First-principles data

Formula  Case  Method  Remark  Result
amorphous WO₃ with an OH density of 4.1 nm⁻², as a model of native W oxide  bis(ethylcyclopentadienyl)ruthenium adsorbed, in-plane cell area 1.46 nm², pressure of the gas 10 Pa  transition-state theory on HSE06-D3(BJ)//r2SCAN+rVV10  not checked against measurements; one patch of a glass that a learned potential made  common logarithm of the fraction of sites occupied by the intact molecule at equilibrium at 250 °C, disregarding reactions -2.8
wurtzite Al₀.₈₃Sc₀.₁₇N containing 2.08 at.% yttrium relative to total cations  zero external stress, single Al₃₉Sc₈YN₄₈ SQS cell, concerted ferroelectric switching via layered hexagonal geometry  DFT-LDA  not checked against measurements  energy barrier for polarization reversal 112.7 meV per formula unit; energy of the switched state referenced to the as-built state, dopants staying on the same sites 1.3 meV per formula unit